First-principles data

We ran rev-vdW-DF2 on Ti(CH3NCH2)(N(CH3)2)2Cp adsorbed on Si-terminated C54-TiSi2(111) and found that its net Bader charge on the adsorbate is -0.69 e, its work function change on adsorption (one adsorbate per 1.82 nm²) is -1.16 eV and its highest harmonic wavenumber of the adsorbate is 3148 cm-1.

When the step along [1-10] on the (110) surface of NiAl in Pm3̄m, #221 (one-layer step without reconstruction, taken from a (5 5 1̄) vicinal with 14.3 Å terraces, most stable PBEsol edge at the centre of the chemical potential window, lowest coordination at Al (CN 7), 0.5 more Al per period along the step than bulk and terraces account for) is calculated with LDA on rescaled PBEsol geometries (remark: such dipoles came out smaller than the few measured ones), the step dipole moment per period (positive if it lowers the work function) is 0.224 D.

We ran DFT (r2SCAN) on an O atom (bonded to 2 In and 1 Zn; 3.94 Å from the defect) at interstitial H (charge -1; as H on metal; nearest metals In at 1.8 Å, Zn at 2.1 Å, In at 2.8 Å, Ga at 3.1 Å and Zn at 3.3 Å) in amorphous InGaZnO₄ generated with a cooling rate of 270 K/ps (remark: such values missed their lab check; a learned potential made the glass; usually not the lowest form at this charge; includes a lasting rearrangement of the glass) and found that its quadrupole coupling C_Q of ¹⁷O is 5.21 MHz and its field-gradient asymmetry η is 0.72.

When SiCl₂ on clean Ru(0001) (non-dissociative adsorption, θ = 0.99 nm⁻²) is calculated with vdW-DF2 (remark: at best metastable, as a reacted form is lower in r2SCAN+rVV10), the shortest bond from adsorbate Si to surface Ru is 2.40 Å.

We ran transition-state theory with Eckart tunneling on CCSD(T)//ωB97X-D3(BJ) on the gas-phase reaction MoO2Br2 + SiH3NHSiH3 → MoO(N(SiH3)2)(OH)Br2 (second reactant: a molecular model of an imide bridge; surface modeled: silicon nitride) (remark: not checked against measurements; its basis overbinds saddles with such heavy atoms, so the barrier is probably too low) and found that its log10 of the rate constant in cm³ molecule⁻¹ s⁻¹ (100 °C, high-pressure limit) is -30.1, its log10 of the rate constant in cm³ molecule⁻¹ s⁻¹ (200 °C, high-pressure limit) is -27.2, its log10 of the rate constant in cm³ molecule⁻¹ s⁻¹ (300 °C, high-pressure limit) is -25.2 and its log10 of the rate constant in cm³ molecule⁻¹ s⁻¹ (400 °C, high-pressure limit) is -23.8.

When a free-standing (101) slab of polar orthorhombic (Pca21) ZrO₂ with 8 cation layers (P ∥ c, 1×2 cell, 1 O²⁻ moved (P− face → P+ face) per 74 Å²) is calculated with r2SCAN+rVV10 (remark: not checked against measurements), the spacing between cation layers 7 and 8 (counted from the polarization's positive face) is 1.677 Å.

We ran hybrid DFT (HSE06) on the Sn–Mg complex (SnSi–MgSi) in α-quartz SiO₂ in P3₂21, #154 (N↑ − N↓ equivalent to 0 μB at q = 0 and 1 μB at q = -1) (remark: it has rearranged away from the named sites; a lower electronic state was found; such energies were too low in their lab check) and found that its vertical emission energy if radiative (electron capture at charge 0) is 0.80 eV, its vertical photoionization energy (electron release from charge -1) is 7.81 eV and its vertical photoionization energy (hole release from charge 0) is 7.02 eV.

We ran DFT (r2SCAN) on substitutional Sn on the Ni site (SnNi) in B31 NiSi (remark: not checked against measurements) and found that its relaxation volume is 16.6 Å³, its slope of the formation energy with tensile biaxial strain in the (001) plane is -288 meV/% and its slope of the formation energy with tensile strain under uniaxial stress along [100] is -39 meV/%.

When substitutional Fe on the Hf site (FeHf) in m-HfO₂ (charge -1, spin 5/2, about C1 symmetry, nucleus: O with 3 Hf at 2.11 to 2.19 Å and 1 Fe at 2.30 Å, 2.3 Å from the atom with the most spin) is calculated with hybrid DFT (HSE06), the net p spin on the atom (in its PAW sphere) is 0.037 electrons.

When Sc(cyclo[CCHCHCHCH]) adsorbed on Al/Sc-terminated Al3Sc(111) precovered with 13.8 Al per nm² (A = 1.16 nm²) is calculated with r2SCAN+rVV10//rev-vdW-DF2 (remark: the same calculation in rev-vdW-DF2 missed its lab check on clean surfaces; the surface itself rearranges), the formation energy (against Sc(s), CH4(g) and H2(g)) is 4.97 eV and the change in adsorption energy from the clean surface (positive if weaker) is 0.27 eV.

When Li₂AgPb in F4̄3m, #216 (structure optimized with r2SCAN) is calculated with LAK + Boltzmann transport with a constant relaxation time (remark: the same calculation in r2SCAN missed its lab check on Hall coefficients for a constant mean free path), the ordinary weak-field Hall coefficient at 295 K (negative if electron-like) is 2.37 ×10⁻¹⁰ m³/C.

We ran DFT (r2SCAN) on a Sc substitutional (ScSi) in Si (lowest formation energy configuration for each q) and found that its lowest principal value of the elastic dipole (positive if it expands the crystal) (charge 0) is 7.0 eV, its middle principal value of the elastic dipole (positive if it expands the crystal) (charge 0) is 8.2 eV and its highest principal value of the elastic dipole (positive if it expands the crystal) (charge 0) is 8.2 eV.

When a Ga atom (neighbours O at 1.81, 1.85, 1.88 and 1.96 Å; nearest metal Zn at 2.95 Å) in amorphous oxide with a metal composition of In:Ga:Zn = 1:1:4 (defect-free, melt-quenched sample 4) is calculated with r2SCAN ΔSCF (remark: not checked against measurements; a learned potential made the glass), the core-level Ga 2p binding-energy shift (relative to its element's mean in the defect-free film) is 0.45 eV.

We ran PBEsol on r2SCAN geometries on interstitial B (2.4 Å into the amorphous HfO2 from the electrode's outer plane; nearest its centre are B at 0.0 Å, O at 1.4 Å and O at 1.4 Å) in a stack of amorphous HfO₂ layer between (001)-oriented TiN electrodes with an additional 5.2 oxygen atoms per square nanometre (remark: atoms' shifts narrowly missed their lab check; one small model of the interface; the stack has a lower, rebuilt form; includes a wider rearrangement of the stack) and found that its initial-state Ti 2p binding-energy shift caused by the defect (one atom 3.0 Å from the defect's centre, the lower in value of 2 sorts there) is -0.41 eV, its initial-state Ti 2p binding-energy shift caused by the defect (one atom 3.0 Å from the defect's centre, the higher in value of 2 sorts there) is 0.49 eV, its initial-state O 1s binding-energy shift caused by the defect (one atom 3.0 Å from the defect's centre) is 0.51 eV, its initial-state Hf 4f binding-energy shift caused by the defect (one atom 3.0 Å from the defect's centre) is 0.01 eV, its initial-state O 1s binding-energy shift caused by the defect (one atom 3.1 Å from the defect's centre) is 0.15 eV and its initial-state Hf 4f binding-energy shift caused by the defect (one atom 3.2 Å from the defect's centre) is -0.17 eV.

When the AlCl adsorbate on Ir(111) is calculated with r2SCAN+rVV10//rev-vdW-DF2 (remark: the same calculation in rev-vdW-DF2 missed its lab check on binding energies), the harmonic free energy of adsorption at 10 Pa (200 °C) is -3.00 eV, the harmonic free energy of adsorption at 10 Pa (300 °C) is -2.76 eV and the harmonic free energy of adsorption at 10 Pa (400 °C) is -2.53 eV.

We ran RPA+rSE@PBEsol//r2SCAN+rVV10 on SiMe3Cl adsorbed on fluorinated α-Al2O3(0001), with 15.3 bridging F per nm² (coverage 0.73 per nm², intact) (remark: not checked against measurements) and found that its adsorption energy (negative if bound) is -0.27 eV.